DFT results

At the rev-vdW-DF2 level, the reaction SiCl3OH* → SiCl2OH* + Cl* on Ru/Si-terminated CsCl-type RuSi(110) shows a Si-Cl bond length in the transition state (breaking bond) of 2.15 Å, a magnitude of the imaginary vibrational wavenumber at the saddle point, slab kept rigid of 93 cm^-1, a total net Bader charge of the adsorbed species in the TS geometry of -0.18 e and a ZPE(TS) − ZPE(reactant state) of 0.01 eV.

According to rev-vdW-DF2, the reaction SiHCl2* → SiHCl* + Cl* on Si-terminated C49-TiSi2(021) (axes a < c < b) has a Si-Cl bond length in the transition state (breaking bond) of 2.75 Å, a magnitude of the imaginary vibrational wavenumber at the saddle point, slab kept rigid of 33 cm^-1, a total net Bader charge of the adsorbed species in the TS geometry of -0.81 e and a ZPE(TS) − ZPE(reactant state) of -0.03 eV.

At the rev-vdW-DF2 level, *SiH2Cl2 → *SiH2Cl + *Cl on CoSi2(111) (Si-terminated) shows a Si-Cl bond length in the transition state (breaking bond) of 2.27 Å, a magnitude of the imaginary vibrational wavenumber at the saddle point, slab kept rigid of 148 cm^-1, a total net Bader charge of the adsorbed species in the TS geometry of -0.22 e and a ZPE(TS) − ZPE(reactant state) of -0.04 eV.

At the rev-vdW-DF2 level, the elementary step cyclo[CH(SiCl3)CHCHCHCH]* → cyclo[CH(SiCl2)CHCHCHCH]* + Cl* on the Ni/Si-terminated NiSi(111) surface shows a Si-Cl bond length in the transition state (breaking bond) of 2.73 Å, a magnitude of the imaginary vibrational wavenumber at the saddle point, slab kept rigid of 114 cm^-1, a total net Bader charge of the adsorbed species in the TS geometry of -2.27 e and a ZPE(TS) − ZPE(reactant state) of -0.04 eV.

At the rev-vdW-DF2 level, the reaction SiClCH2CHCH2* → SiCH2CHCH2* + Cl* on Si-terminated IrSi(011) (axes b < a < c) (remark: the saddle has no imaginary mode on a rigid slab) shows a Si-Cl bond length in the transition state (breaking bond) of 2.52 Å, a total net Bader charge of the adsorbed species in the TS geometry of -0.27 e and a ZPE(TS) − ZPE(reactant state) of -0.01 eV.

At the rev-vdW-DF2 level, loss of one Cl atom from adsorbed SiCl3CH3 to the surface, forming SiCl2CH3* and Cl*, on Si-terminated MoSi2(112) in the tetragonal phase shows a Si-Cl bond length in the transition state (breaking bond) of 2.19 Å, a magnitude of the imaginary vibrational wavenumber at the saddle point, slab kept rigid of 80 cm^-1, a total net Bader charge of the adsorbed species in the TS geometry of -0.32 e and a ZPE(TS) − ZPE(reactant state) of -0.02 eV.